Calculated properties

Calculations on GaSrBaGeN (#11) with HSE06 + spin-orbit coupling yield a σ/τ (undoped, 300 K) of 0.0028 ×10¹⁸ per Ω m s, a σ/τ (undoped, 600 K) of 0.27 ×10¹⁸ per Ω m s and a σ/τ (undoped, 900 K) of 1.5 ×10¹⁸ per Ω m s. Calculations on CdZnO2 (Pna21) with r2SCAN + spin-orbit coupling (remark: The undoped crystal's own electrons and holes change the coefficient by 10 μV/K or more up to 10¹⁹ per cm³ at 600 K and up to 10²⁰ at 900 K, and the second set's often at heavier doping and lower temperature too. Those values, of which some even have their sign reversed, hang on the gap, and on giving electrons and holes the same relaxation time. r2SCAN usually makes a gap too narrow. HSE06 gives these bands a gap of 1.59 eV) yield an intrinsic electrical conductivity in the c direction divided by the relaxation time at 300 K of 0.00022 ×10¹⁸ per Ω m s, an intrinsic electrical conductivity in the c direction divided by the relaxation time at 600 K of 0.062 ×10¹⁸ per Ω m s and an intrinsic electrical conductivity in the c direction divided by the relaxation time at 900 K of 0.50 ×10¹⁸ per Ω m s.